r2SCAN+rVV10 run on Al₂TeS (No. 69) finished: electronic DOS in a window of about ±0.2 eV centered on the Fermi energy = 0.103 states/eV per atom
GGA-PBE run on MgIn₃ (No. 221) finished: electronic DOS in a window of about ±0.2 eV centered on the Fermi energy = 0.405 states/eV per atom, mean magnitude of the group velocity on the Fermi surface = 12.41 10⁵ m/s
PBE+D3(BJ) run on Sr₂CuO₂Br₂ (No. 139) finished: electronic DOS in a window of about ±0.2 eV centered on the Fermi energy = 0.132 states/eV per atom
GGA-PBEsol run on Pt₂Si (diplatinum silicide) (No. 194) finished: electronic DOS in a window of about ±0.2 eV centered on the Fermi energy = 0.421 states/eV per atom
r2SCAN+rVV10 run on In₂Ga₂N₃Sb (No. 156) finished: electronic DOS in a window of about ±0.2 eV centered on the Fermi energy = 0.142 states/eV per atom
r2SCAN meta-GGA run on Zr3Co3Ge2Si (P-6) finished: electronic DOS in a window of about ±0.2 eV centered on the Fermi energy = 0.413 states/eV per atom, degree of spin polarisation around EF = -6.67 %
GGA-PBEsol run on B2 AgSc (Pm-3m) finished: electronic DOS in a window of about ±0.2 eV centered on the Fermi energy = 0.843 states/eV per atom, mean magnitude of the group velocity on the Fermi surface = 4.371 10⁵ m/s, VRH shear modulus G = 36.26 GPa, E_VRH = 96.08 GPa, elastic stiffness coefficient c11 = 122.5 GPa, elastic stiffness coefficient c12 = 75.93 GPa
DFT-LDA run on InBNSb (No. 160), keeping the InBNAs lattice finished: electronic DOS in a window of about ±0.2 eV centered on the Fermi energy = 0.100 states/eV per atom